Compound, Symmetry, Theory, Remark, E_f [eV atom⁻¹]
Ir-Ag-Sn compound IrAgSn4, P4/mmm, SCAN, doubtful: it includes the strain energy of another functional's geometry, -0.09